First-principles data

We ran r2SCAN on a hydrogen–hydrogen defect pair (Hᵢ–Hᵢ) in zincblende ZnS in #216 (net charge 0 e) (remark: such values missed their lab check, which had only other elements) and found that its mean initial-state Zn 2p binding energy shift of 4 atoms at 2.4 Å from the defect centre, relative to the pristine crystal is -0.02 eV, its mean initial-state S 2p binding energy shift of 6 atoms at 2.7 Å from the defect centre, relative to the pristine crystal is -0.06 eV and its mean initial-state Zn 2p binding energy shift of 6 atoms at 4.5 Å from the defect centre, relative to the pristine crystal is -0.01 eV.
When an indium–sodium defect pair (InZn–NaZn) in wurtzite ZnO (net charge 0 e) is calculated with r2SCAN (remark: such values missed their lab check, which had only other elements), the initial-state Zn 2p core-level binding energy shift relative to the pristine crystal for an atom 2.9 Å from the defect center is 0.00 eV, the initial-state Zn 2p core-level binding energy shift relative to the pristine crystal for an atom 3.9 Å from the defect center is -0.05 eV, the mean initial-state Zn 2p binding energy shift of 2 atoms at 4.3 Å from the defect centre, relative to the pristine crystal is -0.21 eV and the mean initial-state Zn 2p binding energy shift of 2 atoms at 4.6 Å from the defect centre, relative to the pristine crystal is -0.20 eV.